First-principles data

Compound  Space group  Case  Theory  Remark  Ionization energy [eV]  lab value
Mo₃S₃SeTe₂  #8  2D form, 1-layer  HSE06+D3  doubtful  5.25  -
GeSiSn₂  #122  (110)-oriented surface, 6.4 Å slab, dangling bonds saturated with H  HISS  -  5.19  -
Cs2HgF4  I4/mmm  (001) surface, 7.1 Å film  HSE06  -  5.97  -
BrSbSr₂  -  (001)-cut slab, roughly 10 Å in thickness, corresponding to a {100} face of the cubic parent  PBEsol  -  3.80  -
F₈MgO₂V₂  #12  2D form, 1-layer  r2SCAN+rVV10  -  10.23  -
MgS₃Zn₂  #119  (100)-oriented surface, 7.7 Å slab  r2SCAN+D4  -  6.50  -
CdCl₂SSn  #63  2D form, 2-layer stack  r2SCAN  -  6.05  -
GaO₃V  #63  (110)-oriented surface, 9.0 Å slab  LDA+U  not the ground state  5.92  -
Pb3TeO4I2  Amm2  (010) surface, 5.7 Å film  r2SCAN  -  6.55  -
Ra₂Si  #225  (111)-oriented surface, 9.3 Å slab  HLE17  -  2.13  -
Ga₂SSe  #160  2D form, 3-layer stack  PBEsol+D3(BJ)+SOC  doubtful  5.17  -
Pb₅SSe₃Te  #8  (010)-oriented surface, 6.5 Å slab  PBEsol  -  4.53  -
Cs₂F₆GaRb  #225  (110)-oriented surface, 6.5 Å slab  rev-vdW-DF2  -  6.68  -
Pb₆S₂SeTe₃  #12  (010)-oriented surface, 19.7 Å slab  r2SCAN  -  4.66  -
Ge2PtSe2Te2  C2/m  sheet, 1 layer  r2SCAN+D3(BJ)  -  5.70  -
Ag2MnCr2S6  C2/m  (110) surface, 10.1 Å film  HSE06  -  5.72  -
Cd₃Cl₂O₂  #14  (001)-oriented surface, 6.0 Å slab  LDA  -  6.72  -
AgCl₃Mg  #162  (10-10)-oriented surface, 17.0 Å slab  PBEsol  -  7.07  -
hexagonal lanthanum(III) bromide  #176  (0001)-oriented surface, 6.7 Å slab  LDA  -  6.80  -
Na₂O₃Ti  #15  (001)-oriented surface, 5.0 Å slab  LAK  -  5.03  -
Br₃CsPd  #12  (010)-oriented surface, 5.4 Å slab  HSE06  -  7.18  -
Ga6Te5Se  -  sheet  r2SCAN+D3(BJ)-ATM  doubtful  5.26  -
As₂Ga₃InN₂  #160  (11-20)-oriented surface, 9.1 Å slab  HSE12s+SOC  -  4.85  -
Ba₂Cl₂PTl  #187  (11-20)-oriented surface, 6.6 Å slab  r2SCAN  -  2.70  -
CuFrO₂  #63  (100)-oriented surface, 13.7 Å slab  r2SCAN  -  3.68  -
Cd₂Cs₂SnTe₄  #12  (010)-oriented surface, 9.3 Å slab  HSE06  -  4.31  -
InSb  P42/mnm  (101) surface, 12.0 Å film  PBEsol+D3(BJ)  -  4.72  InSb (F-43m): ionisation energy 4.8 eV (photoemission threshold)
AuSe₃SrY  #11  (010)-oriented surface, 8.2 Å slab  GAM  -  5.48  -
As₂Ga₃In₂N₃  #8  (010)-oriented surface, 3.6 Å slab  r2SCAN  -  5.46  -
Br₂K₂ORb₂  #139  (100)-oriented surface, 10.3 Å slab  HISS  -  3.84  -
Cd6SSe5  P31m  (10-10) surface, 12.8 Å film  PBEsol  -  5.81  -
HgZn2S3  -  (11-20) film, about 8 Å thick (on the ordered crystal's own axes), with Se for the outermost S  r2SCAN  -  6.02  -